DFT results

bare Rh(111), ordered monolayer of the carboxylic acid C8H8O2 (R-COOH → RCOO* + ½ H2, R = benzyl), 4.6 molecules per nm², 2 per cell by rev-vdW-DF2 (remark: this kind of calculation missed its lab check) -> adlayer thickness from the outermost atom of the uncoated surface to that of the adsorbates, disregarding hydrogen 7.5 Å
bare Ag(111), ordered monolayer of the carboxylic acid C12H24O3 (R-COOH → RCOO* + ½ H2, R = 11-hydroxyundecyl), 5.56 molecules per nm², 2 per cell by rev-vdW-DF2 (remark: this kind of calculation missed its lab check) -> adlayer thickness from the outermost atom of the uncoated surface to that of the adsorbates, disregarding hydrogen 16.2 Å
bare TiN(100), ordered monolayer of the phosphonic acid C11H23O3P (R-PO(OH)2 → RPO3H* + ½ H2, R = undec-10-enyl), 4.48 molecules per nm², 2 per cell by rev-vdW-DF2 (remark: this kind of calculation missed its lab check) -> adlayer thickness from the outermost atom of the uncoated surface to that of the adsorbates, disregarding hydrogen 13.5 Å
bare NiAl(110), ordered monolayer of the thiol C4H10S (R-SH → RS* + ½ H2, R = butyl), 3.46 molecules per nm², 2 per cell by rev-vdW-DF2 (remark: this kind of calculation missed its lab check) -> adlayer thickness from the outermost atom of the uncoated surface to that of the adsorbates, disregarding hydrogen 4.9 Å
clean aluminum (111) surface, ordered monolayer of the thiol C11H24S (R-SH → RS* + ½ H2, R = undecyl), 4.84 molecules per nm², 1 per cell by rev-vdW-DF2 (remark: this kind of calculation missed its lab check) -> adlayer thickness from the outermost atom of the uncoated surface to that of the adsorbates, disregarding hydrogen 13.7 Å
bare β-Ga2O3(010), ordered monolayer of the amine C10H6F17N (R-NH2 → RNH2*, R = 1H,1H,2H,2H-perfluorodecyl), 2.91 molecules per nm², 2 per cell by rev-vdW-DF2 (remark: this kind of calculation missed its lab check) -> adlayer thickness from the outermost atom of the uncoated surface to that of the adsorbates, disregarding hydrogen 11.9 Å